Simulation summary

With LDA, we obtain for MoHfS$_2$Te$_2$ in P$\bar{3}$m1 a D(E) averaged from about 0.2 eV below to about 0.2 eV above E$_F$ of 0.806 states/eV per atom and a max. atomic spin moment m$_s$ of 0.000 μB.
With r²SCAN+SOC, we obtain for Sn$_2$Y$_4$N in I4/mmm a D(E) averaged from about 0.2 eV below to about 0.2 eV above E$_F$ of 0.802 states/eV per atom.
Calculations on ordered Zr$_{0.5}$Hf$_{0.5}$Zn$_2$ in F$\bar{4}$3m (at the lattice parameters of ZrTiZn$_4$) with HSE06 yield a D(E) averaged from about 0.2 eV below to about 0.2 eV above E$_F$ of 1.026 states/eV per atom.
Calculations on InPdMg$_2$ in P4/mmm with r²SCAN yield a D(E) averaged from about 0.2 eV below to about 0.2 eV above E$_F$ of 0.300 states/eV per atom, a ⟨v$_F$⟩ of 10.60 10⁵ m/s, an orientationally averaged unscreened plasma frequency of 7.419 eV, an intraband plasma frequency ω$_p$ (E ∥ ab) of 7.254 eV, an ω$_p$ ∥ c of 7.739 eV and a directionally averaged resistivity–mean free path product of 10.36 10⁻¹⁶ Ω m².
With LDA, we obtain for CrB-type NbB a D(E) averaged from about 0.2 eV below to about 0.2 eV above E$_F$ of 0.243 states/eV per atom and a ⟨v$_F$⟩ of 5.885 10⁵ m/s.
With LDA, we obtain for NiPtMoV in Pmmm a D(E) averaged from about 0.2 eV below to about 0.2 eV above E$_F$ of 0.885 states/eV per atom and a ⟨v$_F$⟩ of 3.336 10⁵ m/s.
With optPBE-vdW, we obtain for A15 GaV$_3$ ((001)-plane biaxial strain: +3%) a D(E) averaged from about 0.2 eV below to about 0.2 eV above E$_F$ of 1.611 states/eV per atom, a strain energy per atom of 11.72 meV atom⁻¹ and a ⟨σ$_∥$⟩ (tension positive) of 5.731 GPa.
With LDA (VWN), we obtain for Ta$_2$Se$_3$ in P2$_1$/m a D(E) averaged from about 0.2 eV below to about 0.2 eV above E$_F$ of 0.436 states/eV per atom.